{"compound": "YMnO4", "space_group": "I41/amd", "method": "r2SCAN+U", "electron effective mass [electron masses]": 4.50}
{"compound": "tetragonal CsS2", "space_group": "I-42d", "method": "r2SCAN+rVV10", "electron effective mass [electron masses]": 2.00}
{"compound": "orthorhombic BaCaFeSe3", "space_group": "Cmcm", "method": "r2SCAN+rVV10", "electron effective mass [electron masses]": 6.70}
{"compound": "cubic cesium hexafluorogermanate (Cs2GeF6)", "space_group": "Fm-3m", "method": "r²SCAN", "electron effective mass [electron masses]": 0.61}
{"compound": "tetragonal Cs2TlZn2F7", "space_group": "I4/mmm", "method": "r²SCAN", "electron effective mass [electron masses]": 0.59}
{"compound": "VPO4", "space_group": "Pnma", "method": "r2SCAN+U", "electron effective mass [electron masses]": 37.00}
{"compound": "triclinic C16H19BrO3", "space_group": "P-1", "method": "r2SCAN+rVV10", "electron effective mass [electron masses]": 38.00}
{"compound": "monoclinic Mg2NiSbO6", "space_group": "P2_1/m", "method": "r2SCAN+U", "electron effective mass [electron masses]": 1.30}
{"compound": "triclinic Fe2Ti3V(PO4)6", "space_group": "P1", "method": "r2SCAN+U", "electron effective mass [electron masses]": 46.00}
{"compound": "LiAg2BrCl2", "space_group": "Cmc21", "method": "r2SCAN+rVV10", "electron effective mass [electron masses]": 0.42}
{"compound": "rhombohedral SrAl2O(BO3)2", "space_group": "R32", "method": "r²SCAN", "electron effective mass [electron masses]": 0.54}
{"compound": "monoclinic K3DyY2S6", "space_group": "C2/m", "method": "r2SCAN+rVV10", "electron effective mass [electron masses]": 0.56}